First-principles data

| compound | case | theory | remark | result |
|---|---|---|---|---|
| bare (111) surface of cubic bixbyite In₂O₃ | surface In atom (bonded to 5 O, and to S of the adsorbate; 0.8 Å below the adsorbate-free surface's top heavy atom; one of 2 alike) beside reacted H2S (split into SH (on In) and H (on O)), surface concentration Γ = 0.56 nm⁻² | r2SCAN ΔSCF on r2SCAN+rVV10 geometries | its lab check passed, but had no case like this; other products may be lower | XPS chemical shift of In 3d5/2 from the substrate component 0.12 eV; In 3d5/2 initial-state shift vs. the substrate line 0.04 eV; final-state term of ΔEB(In 3d5/2) relative to the substrate peak 0.08 eV |
| InGaZnO₄ (amorphous, 6.9 surface OH per nm²) | In atom (in C5H8InO3; bonded to 3 O, and to 3 O of the surface) of the adsorbed product of the step O-In(acac)2* + H2O → O-In(OH)(acac)* + Hacac (earlier: In(acac)3 binds at O-H and loses acac as Hacac), surface concentration Γ = 0.86 nm⁻² | r2SCAN ΔSCF on r2SCAN+rVV10 geometries | not checked against measurements; one small patch, and a learned potential made the glass; the surface is metastable, as it has a lower form; the product may have lower forms | core-level In 3d5/2 binding-energy shift (relative to In bonded to 6 O in gaseous In(acac)3) -0.59 eV; initial-state part of the In 3d5/2 shift (relative to In bonded to 6 O in gaseous In(acac)3) 0.34 eV; final-state (screening) part of the In 3d5/2 shift (relative to In bonded to 6 O in gaseous In(acac)3) -0.93 eV |
| bare Ge(100), with buckled dimers (p(2×2)) | In atom (in CH3In; bonded to C, and to 2 Ge of the surface) of the adsorbed product of the step InMe2* → InMe* + Me* (earlier: InMe3 dissociates at its bond to Me), coverage 0.78 per nm² | r2SCAN ΔSCF on r2SCAN+rVV10 geometries | not checked against measurements; the product may have lower forms | In 3d5/2 BE shift (ref. In with 3 C neighbors in InMe3 gas) -1.46 eV; initial-state In 3d5/2 CLS referenced to In bonded to 3 C in InMe3 vapor 1.32 eV; indium 3d5/2 core-level shift, final-state component, relative to In bonded to 3 C in gaseous trimethylindium (TMIn) -2.78 eV |
| clean InP(110) | surface In atom (bonded to 3 P, and to Ru of the adsorbate; 0.2 Å below the adsorbate-free surface's top heavy atom) beside reacted RuO4 (split into O3Ru (on In and P) and O (on In and P)), surface concentration Γ = 0.68 nm⁻² | PBEsol ΔSCF on r2SCAN+rVV10 geometries | its lab check passed, but had no case like this; other products may be lower | XPS chemical shift of In 3d5/2 from the substrate component -0.44 eV |